DFT results

Cs2Ba4Hf3Ta2O16 (space group I4/mmm); r2SCAN; formation energy: -3.33 eV per atom
LaBi3O4S2 (space group Pm); r2SCAN; formation energy: -1.64 eV per atom
tetragonal NaBaTeF (space group P4/nmm, tetragonal); r2SCAN; formation energy: -2.52 eV per atom
Zr2Co3Ir (space group R-3m); r2SCAN; formation energy: -0.43 eV per atom
spinel CdIn2Se4 (space group Fd-3m, cubic); r2SCAN+rVV10; formation energy: -0.71 eV per atom
monoclinic MgZn10Al18HfO40 (space group C2/m, monoclinic); r2SCAN; formation energy: -2.87 eV per atom
orthorhombic CaAgPO4 (space group Cmcm, orthorhombic); r2SCAN; formation energy: -2.40 eV per atom
orthorhombic LaAgO3 (space group Pnma, orthorhombic); r2SCAN; formation energy: -1.94 eV per atom
orthorhombic CaGe2O5; r2SCAN; formation energy: -2.29 eV per atom
rhombohedral Hf5BN3 (space group R-3m, rhombohedral); r2SCAN; formation energy: -1.38 eV per atom
monoclinic Ti3Al7 (space group C2/m, monoclinic); r2SCAN; formation energy: -0.43 eV per atom
orthorhombic LiAl2SbTe2 (space group Cmc21, orthorhombic); r2SCAN+rVV10; formation energy: -0.62 eV per atom
hexagonal NbB2; r2SCAN; formation energy: -0.75 eV per atom [measured: formation enthalpy = -60 kcal/mol (298 K)]
monoclinic Ba2NdBiO6 (space group P21/c, monoclinic); r2SCAN; formation energy: -2.59 eV per atom
TlMgF3 (space group Fd-3m); r2SCAN; formation energy: -3.03 eV per atom
trigonal Zn2NiRe2TeO14 (space group P-31c, trigonal); r2SCAN+rVV10; formation energy: -1.49 eV per atom